Computed values

rhombohedral In5Al3P4Sb4 (#160), +1.6% biaxial strain in the (0001) plane, other dimensions held / HSE06 hybrid DFT / calculated smallest valence-to-conduction band gap at the same k-point 0.163 eV / strain energy E_s 6.075 meV atom⁻¹ / average in-plane stress (tensile positive) 2.103 GPa
orthorhombic TeO2Cl2 (#43) / rev-vdW-DF2 / calculated smallest valence-to-conduction band gap at the same k-point 1.608 eV
NaLaHf2O6 (P4/mmm) / SCAN / calculated smallest valence-to-conduction band gap at the same k-point 4.325 eV
rhombohedral In4Al3P6Sb (#160) / r2SCAN meta-GGA / calculated smallest valence-to-conduction band gap at the same k-point 0.842 eV
tetragonal AgCuInGaSe4 (#82), +1% biaxial strain in the (100) plane / HSE06 hybrid DFT / calculated smallest valence-to-conduction band gap at the same k-point 1.058 eV / strain energy E_s 0.912 meV atom⁻¹ / average in-plane stress (tensile positive) 0.618 GPa
AgTeO3 (P21/m) / B1WC / calculated smallest valence-to-conduction band gap at the same k-point 2.483 eV
InGa3P2As2 (P3m1) / HSE06 hybrid DFT / calculated smallest valence-to-conduction band gap at the same k-point 1.373 eV
tetragonal Ag6GeSO8 (#141), +0.5% biaxial strain in the (001) plane / HSE06 hybrid DFT / calculated smallest valence-to-conduction band gap at the same k-point 0.776 eV
monoclinic Na4Au2I5Cl (#12) / HSE06 hybrid DFT / calculated smallest valence-to-conduction band gap at the same k-point 2.288 eV / hole effective mass (harmonic mean over directions) 0.650 mₑ
Ga3BN3P (Cm), at 6 GPa / HSE06 hybrid DFT (remark: doubtful) / calculated smallest valence-to-conduction band gap at the same k-point 0.650 eV
Y2C3N6 (R-3c), +2.4% biaxial strain in the (0001) plane / HSE06 hybrid DFT / calculated smallest valence-to-conduction band gap at the same k-point 5.317 eV / strain energy E_s 5.289 meV atom⁻¹ / average in-plane stress (tensile positive) 2.288 GPa
stannite-type Ag2ZnSnS4 / r²SCANh / calculated smallest valence-to-conduction band gap at the same k-point 1.284 eV / median optical transition energy E_med 6.281 eV
tetragonal ZnGaAlS4 (#82), at 1 GPa / DFT (PBEsol) / calculated smallest valence-to-conduction band gap at the same k-point 2.902 eV
monoclinic C6N4 (#14), -0.8% biaxial strain in the (010) plane / DD-RSH-CAM / calculated smallest valence-to-conduction band gap at the same k-point 4.494 eV
Al2SnTe (I-42d) / TM / calculated smallest valence-to-conduction band gap at the same k-point 1.170 eV
cubic Sc2GeO4 (#227), at 12 GPa / DD-PBE0 / calculated smallest valence-to-conduction band gap at the same k-point 3.430 eV